DFT results

defective WZ ZnO with an uncompensated vacancy fraction of 4.17% on the O sublattice, unstressed, Zn₄₈O₄₆ simulation cell, collective (uniform) polarization switching through a layered hexagonal intermediate structure by GGA-PBEsol (remark: the same calculation in r2SCAN+rVV10 missed its lab check; real films switch at far lower fields) => intrinsic coercive field from the path's steepest slope (forward) 20.1 MV/cm, intrinsic coercive field from the path's steepest slope (backward) 20.3 MV/cm
wz-AlN with a cation-site In concentration of 16.7%, (0001) film, +3% biaxial strain, Al₄₀In₈N₄₈ SQS cell, homogeneous polarization switching via the h-BN-like structure by r²SCAN (remark: the same calculation in r2SCAN+rVV10 missed its lab check; real films switch at far lower fields) => intrinsic coercive field from the path's steepest slope (forward) 29.0 MV/cm, intrinsic coercive field from the path's steepest slope (backward) 28.9 MV/cm
polar Pca2₁ phase of Hf₀.₅Zr₀.₅O₂ with 6.25 cat.% Ni and compensating vacancies on 3.12% of O sites, zero stress, single Hf₁₅Zr₁₅Ni₂O₆₂ SQS cell, homogeneous polarization switching with polar and spacer layers interchanged by LDA (remark: the same calculation in r2SCAN+rVV10 missed its lab check; real films switch at far lower fields) => intrinsic coercive field from the path's steepest slope (forward) 9.4 MV/cm, intrinsic coercive field from the path's steepest slope (backward) 5.3 MV/cm
polar orthorhombic (Pca21) ZrO2 with Ni on 3.12% of the cation sites and compensating vacancies on 1.56% of the O sites, stress-free, one quasi-random Zr31NiO63 cell, uniform polarization reversal with the polar and spacer layers swapping roles by GGA-PBEsol (remark: the same calculation in r2SCAN+rVV10 missed its lab check; real films switch at far lower fields) => intrinsic coercive field from the path's steepest slope (forward) 10.1 MV/cm, intrinsic coercive field from the path's steepest slope (backward) 7.1 MV/cm
polar Pca2₁ phase of ZrO₂ with 9.38 cat.% Mn and compensating vacancies on 4.69% of O sites, cell relaxed to zero stress, single Zr₂₉Mn₃O₆₁ SQS, all units switched together through Pbcm, oxygen penetrating the cation planes by r²SCAN (remark: the same calculation in r2SCAN+rVV10 missed its lab check; a more distorted form of the stress-free polar phase is lower; real films switch at far lower fields) => intrinsic coercive field from the path's steepest slope (forward) 17.5 MV/cm, intrinsic coercive field from the path's steepest slope (backward) 12.7 MV/cm
wz-GaN with a cation-site Gd concentration of 8.33%, (0001) film, +2% biaxial strain, Ga₄₄Gd₄N₄₈ SQS cell, homogeneous polarization switching via the h-BN-like structure by LDA (remark: the same calculation in r2SCAN+rVV10 missed its lab check; real films switch at far lower fields) => intrinsic coercive field from the path's steepest slope (forward) 34.8 MV/cm, intrinsic coercive field from the path's steepest slope (backward) 34.7 MV/cm
polar orthorhombic (Pca21) HfO₂, (011) film, biaxial strain ε = -1%, uniform switching, tetragonal pathway by r2SCAN+rVV10 (remark: this method missed its lab check; real films switch at far lower fields) => intrinsic coercive field from the path's steepest slope (forward) 19.4 MV/cm, intrinsic coercive field from the path's steepest slope (backward) 19.4 MV/cm
wz-AlN with a cation-site Yb concentration of 8.33%, stress-free, one Al₄₄Yb₄N₄₈ SQS, homogeneous ferroelectric reversal along the path through the layered-hexagonal nonpolar reference by r²SCAN (remark: the same calculation in r2SCAN+rVV10 missed its lab check; real films switch at far lower fields) => intrinsic coercive field from the path's steepest slope (forward) 29.1 MV/cm, intrinsic coercive field from the path's steepest slope (backward) 29.1 MV/cm
o-ZrO₂:Ce (Pca2₁, 12.5% of cations) with the dopants filling successive neighbouring cation planes stacked along [010], Zr₂₈Ce₄O₆₄ cell relaxed to zero stress, spatially uniform P reversal passing through the tetragonal configuration by r2SCAN+rVV10 (remark: this method missed its lab check; real films switch at far lower fields) => intrinsic coercive field from the path's steepest slope (forward) 6.7 MV/cm, intrinsic coercive field from the path's steepest slope (backward) 6.7 MV/cm
ZrO₂:(Ga,Nb) in the polar Pca2₁ phase, on 3.12% and 3.12% of cation sites respectively, cell relaxed to zero stress, single Zr₃₀GaNbO₆₄ SQS, all units switched together through Pbcm, oxygen penetrating the cation planes by r²SCAN (remark: the same calculation in r2SCAN+rVV10 missed its lab check; real films switch at far lower fields) => intrinsic coercive field from the path's steepest slope (forward) 13.2 MV/cm, intrinsic coercive field from the path's steepest slope (backward) 13.1 MV/cm
polar Pca2₁ phase of HfO₂ with 3.12 cat.% Mg and compensating vacancies on 1.56% of O sites, zero external stress, single Hf₃₁MgO₆₃ SQS cell, concerted ferroelectric switching via tetragonal geometry by LDA (remark: the same calculation in r2SCAN+rVV10 missed its lab check; real films switch at far lower fields) => intrinsic coercive field from the path's steepest slope (forward) 15.4 MV/cm, intrinsic coercive field from the path's steepest slope (backward) 13.8 MV/cm
polar Pca2₁ phase of ZrO₂ with 6.25 cat.% Y and compensating vacancies on 1.56% of O sites, zero external stress, single Zr₃₀Y₂O₆₃ SQS cell, concerted ferroelectric switching via tetragonal geometry by r²SCAN (remark: the same calculation in r2SCAN+rVV10 missed its lab check; real films switch at far lower fields) => intrinsic coercive field from the path's steepest slope (forward) 7.7 MV/cm, intrinsic coercive field from the path's steepest slope (backward) 5.7 MV/cm